DFT results

When CuTa₉ (#65) is calculated with GGA-PBEsol, the density of electronic states g(E) within roughly 0.2 eV on either side of the Fermi level is 1.207 states/eV per atom.
When IrMnO₄ (#10) (under biaxial strain of -2% in the (100) plane) is calculated with rVV10, the density of electronic states g(E) within roughly 0.2 eV on either side of the Fermi level is 0.511 states/eV per atom, the spin polarisation in the vicinity of the Fermi level is 51.80 %, the maximum site-projected spin moment is 2.570 μB, the strain energy is 9.291 meV/atom and the mean in-plane stress (negative in compression) is -6.411 GPa.
We ran LDA on HfSe₆SnTa (#8) (external pressure of 4.5 GPa) and found that its density of electronic states g(E) within roughly 0.2 eV on either side of the Fermi level is 0.257 states/eV per atom.
When PtSn4-type IrSn₄ (under biaxial strain of -3.6% in the (010) plane) is calculated with TM (remark: doubtful), the density of electronic states g(E) within roughly 0.2 eV on either side of the Fermi level is 0.280 states/eV per atom.
We ran mBEEF on Fe₂Ni₃Pd₃ (#47) (under biaxial strain of -1% in the (001) plane) and found that its density of electronic states g(E) within roughly 0.2 eV on either side of the Fermi level is 0.582 states/eV per atom, its spin polarisation in the vicinity of the Fermi level is -54.84 % and its maximum site-projected spin moment is 3.344 μB.
We ran r²SCAN on CoNiTiZn (#216) and found that its density of electronic states g(E) within roughly 0.2 eV on either side of the Fermi level is 0.844 states/eV per atom and its average Fermi velocity is 2.821 10⁵ m/s.
We ran HSE on Co₃FeNi (#11) (cell parameters taken from FeCo₃Pt) and found that its density of electronic states g(E) within roughly 0.2 eV on either side of the Fermi level is 0.291 states/eV per atom, its spin polarisation in the vicinity of the Fermi level is -27.35 % and its maximum site-projected spin moment is 3.291 μB.
We ran HISS+SOC on AlGa₃Ta₄ (#25) and found that its density of electronic states g(E) within roughly 0.2 eV on either side of the Fermi level is 0.142 states/eV per atom.
We ran r²SCAN-L on F₂PtS₂ (#12) (external pressure of 4.5 GPa) and found that its density of electronic states g(E) within roughly 0.2 eV on either side of the Fermi level is 0.426 states/eV per atom.
We ran OFR2 on As₂LiPdSr₂ (#187) (-1% axial strain in the [010] direction) and found that its density of electronic states g(E) within roughly 0.2 eV on either side of the Fermi level is 0.496 states/eV per atom.
When B₄N₂PSb (#8) is calculated with TM, the density of electronic states g(E) within roughly 0.2 eV on either side of the Fermi level is 0.141 states/eV per atom.
When Ag₅Sr (#216) is calculated with MS-PBEl, the density of electronic states g(E) within roughly 0.2 eV on either side of the Fermi level is 0.465 states/eV per atom.
We ran GGA-PBEsol on InLu₄Pd₅ (#123) and found that its density of electronic states g(E) within roughly 0.2 eV on either side of the Fermi level is 0.565 states/eV per atom, its G_H is 44.74 GPa, its Hill-averaged Young's modulus is 118.9 GPa, its elastic stiffness constant C11 is 166.7 GPa, its elastic stiffness constant C12 is 90.43 GPa and its elastic stiffness constant C13 is 87.28 GPa.
We ran MS1 on hexagonal molybdenum monophosphide (under biaxial strain of +2% in the (112̄0) plane) and found that its density of electronic states g(E) within roughly 0.2 eV on either side of the Fermi level is 0.378 states/eV per atom, its average Fermi velocity is 6.340 10⁵ m/s, its strain energy is 16.51 meV/atom and its mean in-plane stress (negative in compression) is 9.225 GPa.
When Nb₂Se₃ (#11) is calculated with HSE, the density of electronic states g(E) within roughly 0.2 eV on either side of the Fermi level is 0.272 states/eV per atom.
When Mo₂Nb₄Ta₃ (#164) (external pressure of 6 GPa) is calculated with r²SCAN+SOC (remark: doubtful), the density of electronic states g(E) within roughly 0.2 eV on either side of the Fermi level is 0.959 states/eV per atom.